Computed values

## alpha-alumina, defect pair of zinc on the aluminum site and magnesium on the aluminum site, charge -1, spin 1/2, about C1 symmetry, nucleus: O with 3 Al at 1.82 to 1.92 Å and 1 Zn at 1.95 Å, 2.66 Å from the atom with the most spin
DD-PBE0 on HSE06 geometries results
remark: HSE06, which gave the structure, may spread the hole too far
¹⁷O hyperfine coupling (Axx + Ayy + Azz)/3: -7.97 MHz
¹⁷O anisotropic hfi parameter (A∥ − a)/2: -7.33 MHz
¹⁷O quadrupole coupling constant: 2.54 MHz
spin-up minus spin-down electron count in the atom's Voronoi cell: 0.038 electrons